DFT results

When Mg$_{6}$ZnCoO$_{8}$ (P4/mmm, #123) is calculated with r2SCAN+U, the B/G is 1.45, the longitudinal sound velocity is 8.70 km s⁻¹, the S-wave velocity V$_{S}$ is 5.21 km s⁻¹, the average sound velocity is 5.76 km s⁻¹, the T$_{Debye}$ is 813 K and the glass limit of κ$_{lat}$ is 2.4 W m-1 K-1.

We ran r2SCAN+rVV10 on KAgPuBr$_{6}$ (P-31c, #163) and found that its average electron effective mass is 24.00 m_e.